DFT results

| compound | symmetry | functional | cell volume per atom [Å³ per atom] |
|---|---|---|---|
| hexagonal MgHf4InC2 | P-6m2 | r2SCAN | 17.9 |